{"compound": "melt-quenched amorphous InGaZnO4 (quench rate 270 K/ps)", "system": "In atom (bonded to 6 O; to 5 O without the defect; 2.73 Å from the defect) at interstitial H (charge -1; as a hydroxyl; nearest metals In at 2.7 Å, In at 2.8 Å, Ga at 3.2 Å, In at 3.5 Å and Zn at 3.5 Å)", "method": "DFT (r2SCAN)", "remark": "such values missed their lab check, which had only other elements; a learned potential made the glass; it may ionize in a larger cell; metals trap two of the electrons, and in HSE06 such forms are almost never as stable as charge +1", "¹¹⁵In nuclear quadrupole coupling constant (C_Q) [MHz]": 228, "electric field gradient asymmetry parameter": 0.80}